DFT results

CdSb2 (I4122), temperature: 600, bands: hse06, carriers: electrons, doping: 19 | phonons at Γ and the response to a field (r²SCAN+rVV10) | total (electronic + ionic) dielectric constant passed to AMSET: 26.5 | effective polar phonon energy: 9 meV
CuNOF₄ (Cc) | r²SCAN+rVV10 | enthalpy of formation: -1.17 eV/atom
ScZr3Pd4Pt8 (I4/mmm), spin-orbit: if heavy | the Boltzmann equation for a metal (on r²SCAN's electron-phonon coupling, with PBEsol's spin-orbit correction) | phonon contribution to the electrical resistivity at 300 K at the r2SCAN level, with any spin-orbit coupling (SOC) correction included: 7.63 uOhm cm | phonon-limited resistivity at 300 K along the most conductive direction (r2SCAN, with any spin-orbit correction): 7.14 uOhm cm | ρ_max/ρ_min over directions (r2SCAN, SOC-corrected where applicable): 1.24 | electron mean free path λ (300 K): 58.1 nm | electron transport relaxation time τtr at 300 K (Drude model, r2SCAN, incl. any SOC correction): 63.9 fs | 300 K resistivity of 8-nm-wide square nanowires from r2SCAN, corrected for spin-orbit interaction where applicable: 24.4 uOhm cm
zirconium silicon selenide (P4/nmm) | r²SCAN, from the optical spectrum | intraband plasma frequency: 2.18 eV
PtPdF₆ (R3̄) | HSE06 | theoretical band-gap energy: 3.16 eV
AlIn₂CuLi₂Te₆ (I4̄2d), gap: HSE06, wavelength: 248, thickness: 500 | r2SCAN | theoretical EP at the smallest direct gap: 2.19 eV
SnGa₂CdP₄ (I4̄) | HSE06+D3 | magnetic moment: 0.00 Bohr magnetons per atom
(101̄8)-oriented Ti₅GeN₄ surface (P6₃/mmc) | r2SCAN | specific surface energy: 2.12 J/m^2
LiNi6O7 (R-3) | r2SCAN | ρ: 6.34 g/cm^3 | energy relative to competing phases: 19 meV atom⁻¹ | cohesive energy Ec: 4.79 eV/atom | density of states at the Fermi energy: 0.60 per eV per atom
LiPo₄Te₃ (Pbam) | r²SCAN+rVV10 | enthalpy of formation: -0.21 eV/atom
copper titanate (C2/m) | r²SCAN+U, with HSE06's ε∞ | static dielectric constant κ: 25.3
TlAlO3 (P63/mmc), temperature: 300, bands: hse06, carriers: electrons, doping: 19 | strained cells' stresses (r²SCAN) | longitudinal modulus M passed to AMSET: 283 GPa